Calculated properties

Q: What does DD-r²SCAN give for a Mg–Y defect pair (MgHf–YHf) in polar orthorhombic HfO₂ (Pca2₁) (ground-state configuration in each charge state) (remark: not checked against measurements)?
A: The relaxation volume of the defect with charge 0 is 7.6 Å^3.

Q: What does DFT (r2SCAN) give for V_O + H near the interface of amorphous SiO₂ on beta-Ga₂O₃(2̄01) (interface 1, 1.0 Å deep in β-Ga₂O₃) (remark: one site in one model; a nearby site is lower; a lower state of another sort isn't counted; the passivant doesn't stay bonded at the defect; its depth differs with its charge; not checked against measurements)?
A: The binding energy (positive if bound) relative to interstitial H 5.2 Å into the β-Ga2O3 (Fermi level at mid-gap of β-Ga2O3) is 1.10 eV.

Q: What does DFT (r2SCAN) give for vacancy-mediated migration of La in Pd₂Si (P6̄2m) (substitutional on the Pd site, paired with V_Pd) (remark: this method missed its lab check; the whole cell distorts, so it may depend on the cell's size)?
A: The Q at fixed vacancy concentration is 0.77 eV.

Q: What does DFT (r2SCAN) give for substitutional Cl on the O site (ClO) in monoclinic ZrO₂ (P2₁/c) (O site in a shell of 3 Zr, mean radius 2.09 Å, charge states +3 and +2 with net moments of 0 μB and 1 μB respectively, the +2 state being metastable) (remark: it has rearranged away from the named sites; the same atoms are lower as another defect; one charge is never the lowest (negative U); one vibration describes it poorly; one charge would lose its carrier to a band; the host also self-traps holes; from an extrapolated curve; such barriers missed their lab check, and real ones can be far lower)?
A: The Marcus activation energy for hole capture by the defect in charge state +2 is 0.69 eV.

Task: estimate the PW6B95-D3(BJ)//ωB97X-D3(BJ) result for the gas-phase oxidative addition Rh(hfac)(CO)₂ + CH₃CH₂I → Rh(C₂H₅)(hfac)I(CO)₂ (hfac: hexafluoroacetylacetonate) (remark: the same calculation in ωB97M-V missed its lab check on transition metals' reaction enthalpies).
Answer: ΔrH(298 K) -4.0 kJ mol⁻¹

Q: What does optB88-vdW//rev-vdW-DF2 give for the reaction Ti(CH3)2Cp2* → Ti(CH3)Cp2* + CH3* on Si-terminated C54-TiSi2(111) precovered with 17.6 Ti per nm² (cell cross-section 1.82 nm^2) (remark: the same calculation in rev-vdW-DF2 missed its lab check on clean surfaces' barriers; the program warned about an electronic state; a lower path, on which other bonds change too, may exist; only an estimate, as no saddle converged)?
A: The TS energy vs. gas-phase reactant is -2.36 eV.

Q: What does r²SCAN+rVV10//rev-vdW-DF2 give for the reaction SiH3N(CH3)2* → N(CH3)2* + SiH3* on Si-terminated CoSi2(111) precovered with 16.1 Si per nm² (1.12 nm² cell) (remark: the same calculation in rev-vdW-DF2 missed its lab check on clean surfaces' barriers; the clean surface's value is doubtful)?
A: The transition-state destabilization relative to the clean surface, both energies referenced to the gas (positive = less stable) is -0.15 eV.

Task: estimate the DD-PBE0 on HSE06 geometries result for substitutional S on the O site (SO) in ZrHfO₄ (Pc) (polar orthorhombic phase, Hf and Zr in alternate (001) planes, charge +3, spin 1/2, on the O site with 2 Hf and 1 Zr at a mean 2.11 Å, about C1 symmetry, nucleus: O with 1 S at 2.06 Å, 2 Hf at 2.21 to 2.35 Å and 2 Zr at 2.30 to 2.37 Å, 2.06 Å from the atom with the most spin) (remark: this charge is never the stable one).
Answer: ¹⁷O Fermi contact term -86.8 MHz, uniaxial hyperfine constant b of the oxygen-17 nucleus (A∥ = a + 2b) -48.7 MHz, quadrupolar coupling constant χ of oxygen-17 -5.44 MHz and net spin within the atom's Voronoi cell 0.294 electrons

Task: estimate the LC-ωPBE-D3(BJ)/SMD//B3LYP-D4 result for Si-O bond breaking by acid hydrolysis (H₃O⁺, aqueous) in the SiF₃-OSiH₃ cluster model of SiO₂ (etchant 1 mol dm⁻³, 1 additional explicit solvent water, associative mechanism) (remark: this method missed its lab check; with so few waters the barrier may be far off).
Answer: activation free energy at 25 °C (largest rise from the reactants or any earlier minimum) 107.4 kJ mol⁻¹ and per-bond log10 TST rate (rate in s⁻¹) for 1 M etchant at T = 25 °C -6.0

Task: estimate the LAK on r²SCAN geometries result for an In atom (bonded to 5 O; 3.69 Å from the defect) at an O vacancy holding one H (charge +1; as H on metal; the missing O was bonded to 4 Zn; nearest metals Zn at 1.9 Å, Zn at 2.0 Å, Zn at 2.1 Å, Zn at 2.1 Å and Zn at 3.5 Å) in amorphous indium-zinc oxide (1:5 In:Zn) (remark: such values missed their lab check, which had only other elements; a learned potential made the glass).
Answer: ¹¹⁵In C_Q 234 MHz

Q: What does CCSD(T)//ωB97X-D3(BJ) give for the gas-phase dissociative electron attachment e⁻ + AlMe(NMe2)2 → Al(NMe2)2⁻ + CH3 (remark: not checked against measurements)?
A: The thermochemical threshold at 0 K is 2.38 eV.

Task: estimate the rev-vdW-DF2 result for SiF3 adsorbed on Si-terminated HfSi(210) (axes b < c < a).
Answer: adsorbate net charge from Bader charge analysis -0.79 e, work function shift on adsorption at 1 adsorbate per 1.07 nm² 0.55 eV and harmonic ν_max of the adsorbate 838 cm⁻¹